Calculated properties

Calculations on antisite Si on the C sublattice paired with H at an interstitial site in 4H-SiC [P6<sub>3</sub>mc, hexagonal] (4H polytype, charge 0, spin 1/2, on the hexagonal site of C, about Cs symmetry, nucleus: C with 4 Si at 1.87 to 1.89 Å, 3.61 Å from the atom with the most spin) with PBEsol on HSE06 geometries (remark: this charge is never the stable one) yield a carbon-13 contact hyperfine coupling of 39.6 MHz, an anisotropic ¹³C HFC A<sub>aniso</sub> (A∥ = A<sub>iso</sub> + 2A_aniso) of 3.55 MHz and a Voronoi spin population of the atom of 0.040 electrons.